Simulation summary

formula & symmetry & case & method & remark & result \\
\hline
SiF$_2$N(CH$_3$)$_2$* → N(CH$_3$)$_2$* + SiF$_2$* on Ni-terminated δ-Ni$_2$Si(100) (lattice parameters b < a < c) & - & - & RPBE//rev-vdW-DF2 & not checked against measurements & ΔE$_{rxn}$ (species adsorbed separately) 0.76 eV \\
amorphous In-Zn-O with In:Zn = 1:1 & - & In atom (bonded to 5 O at 2.05 to 2.25 Å), defect-free, quenched sample 2 & HSE06 on r2SCAN geometries & such values missed their lab check, which had only other elements; a learned potential made the glass & ¹¹⁵In nuclear quadrupole coupling constant (C_Q) 87 MHz \\
amorphous In-Ga-O with In:Ga = 2:1 & - & In atom (bonded to 5 O; 3.95 Å from the defect) at interstitial H (charge -1; as H on metal; nearest metals In at 1.9 Å, In at 2.0 Å, In at 2.4 Å, Ga at 2.7 Å and Ga at 3.2 Å) & r2SCAN & such values missed their lab check, which had only other elements; a learned potential made the glass; usually not the lowest form at this charge & ¹¹⁵In nuclear quadrupole coupling constant (C_Q) -268 MHz; η$_Q$ 0.68 \\
clean (111) surface of iridium & - & surface Ir atom (bonded to H and 9 Ir, and to S of the adsorbate; 0.1 Å above the adsorbate-free surface's top heavy atom; one of 2 alike) beside reacted H2S (split into S (on Ir) and 2 × H (on Ir)), coverage 0.98 per nm² & PBEsol ΔSCF on r2SCAN+rVV10 geometries & other products may be lower & binding energy of the Ir 4f7/2 photoemission line (zero at the Fermi level, calibrated using one measured line) 60.61 eV; Ir 4f7/2 binding energy shift relative to the substrate peak -0.20 eV \\
HfO$_2$ (Pbcn, SG 60) with antimony at 18.8% of cation sites, charge neutrality being kept by oxygen vacancies at 4.69% of oxygen sites & - & stress-free, one quasi-random Hf26Sb6O61 cell & PBEsol & not checked against measurements & energy difference from the polar Pca2_1 phase, E − E(Pca2_1) 41.9 meV per formula unit \\
4H-SiC & - & Ti substitutional on Si (Ti$_\text{Si}$), on the quasi-cubic site of Si, net spin 0 μB at charge 0 and 1 μB at charge -1 & HSE06 & such barriers missed their lab check, and real ones can be far lower & E$_b$,n (classical, CC diagram, q = 0 before capture) 0.04 eV; Marcus barrier for conduction-band electron capture by the 0 charge state 0.04 eV \\
layered hexagonal (held flat) Al0.67Sc0.33N with Hf on 18.8% of the cation sites and compensating vacancies on 6.25% of the cation sites & - & stress-free, one quasi-random Al20Sc16Hf9N48 cell & HSE06 on r2SCAN+rVV10 geometries & not checked against measurements & relative energy (wurtzite phase = 0) 14.9 meV per formula unit \\
the reaction H2O* + I* → HI* + OH* on Mo(110) & - & - & optB88-vdW//rev-vdW-DF2 & the same calculation in rev-vdW-DF2 missed its lab check & activation energy relative to the separately adsorbed reactants 1.22 eV \\
gaseous AlMeCl & - & name: chloro(methyl)aluminium & CCSD(T)//ωB97X-D3(BJ) & - & IP_ad 6.95 eV \\
Al & Fm$\bar{3}$m, No. 225 & cleavage fracture on a (111) plane decorated with Cr_Al substitutional defects, 3.63 Cr per nm² or 1 per 4 primitive cells of the plane, neutral cell, cut between atomic planes 2.30 Å apart & PBEsol on rescaled r2SCAN geometries & not checked against measurements & relaxed work of separation W$_{sep}$ (both surfaces combined) 2.16 J/m2 \\
a-In–Ga–Zn–O with cation ratio In:Ga:Zn = 10:1:1 & - & O atom (bonded to 3 In and 1 Zn; 3.58 Å from the defect) at an O vacancy (charge +2; the missing O was bonded to 3 In; nearest metals In at 2.1 Å, In at 2.3 Å, In at 2.5 Å, In at 2.9 Å and In at 3.4 Å) & r2SCAN & such values missed their lab check; a learned potential made the glass; the sign means little, as η is near 1 & ¹⁷O quadrupolar coupling constant C_Q 2.23 MHz; η$_Q$ 0.97 \\
wurtzite GaN doped with 25% Fe on the cation sites & - & stress-free, one quasi-random Ga36Fe12N48 cell, single domain & r2SCAN+rVV10 & this method missed its lab check; the gap is narrow, which makes responses unsure; an electronic state is unsure & piezoelectric strain constant d$_{33}$ 3.4 pm/V; piezoelectric strain constant d$_{31}$ -1.7 pm/V; piezoelectric strain constant d$_{15}$ -2.9 pm/V; d$_{33,f}$ with in-plane substrate clamping, along c 2.27 pm/V \\
diffusion of subsurface N toward the Al/Sc-terminated Al$_3$Sc(111) surface & - & 1.1 N atoms/nm², from its most stable site up to 2.15 Å deep to that on the surface & r2SCAN+rVV10 + harmonic transition-state theory on rescaled rev-vdW-DF2 geometries and vibrations & not checked against measurements & base-10 logarithm of the rate constant in s⁻¹ at 200 °C 7.7; base-10 logarithm of the rate constant in s⁻¹ at 300 °C 8.6; base-10 logarithm of the rate constant in s⁻¹ at 400 °C 9.2 \\
gas-phase dissociative ionization e⁻ + dmamp → (CH3)2NCH2C(O)CH3⁺ + CH3 + 2 e⁻ & - & parent molecule: 1-dimethylamino-2-methyl-2-propoxyl radical & PBE0-D3(BJ)//ωB97X-D3(BJ) & not checked against measurements & E$_{th}$ (thermochemical, 0 K) 7.76 eV \\
gas-phase reaction PdCp(allyl) → Pd(allyl) + Cp & - & - & a collision-limit estimate on r2SCAN-D4//PBE0-D3(BJ) & not checked against measurements & common logarithm of an upper bound on the high-pressure-limit rate constant in s⁻¹ at 200 °C -14.6; common logarithm of an upper bound on the high-pressure-limit rate constant in s⁻¹ at 300 °C -8.4; common logarithm of an upper bound on the high-pressure-limit rate constant in s⁻¹ at 400 °C -4.1 \\
the reaction SiH2CH3* → SiHCH3* + H* on Si-terminated TiSi(210) (axes b < c < a) & - & - & RPBE//rev-vdW-DF2 & - & forward activation barrier from the adsorbed reactant 0.28 eV \\